RPBE on rescaled r²SCAN geometries gives cleavage through a sheet of interstitial H in the (111) plane of Cu (space group Fm-3m) (6.03 H per nm² or 1 per 3 primitive cells of the plane, neutral cell, cut between atomic planes 2.06 Å apart) (remark: not checked against measurements) a relaxed cleavage energy (sum over both faces) of 1.651 J/m^2. RPBE on rescaled r²SCAN geometries predicts that (111) cleavage through a layer of substitutional Pd on Al sites in Al (space group Fm-3m) (palladium sheet concentration 3.63/nm², equivalent to 1 in every 4 primitive planar cells, neutral supercell, split at an interlayer distance of 2.30 Å) (remark: not checked against measurements) has a relaxed cleavage energy (sum over both faces) of 1.469 J/m^2.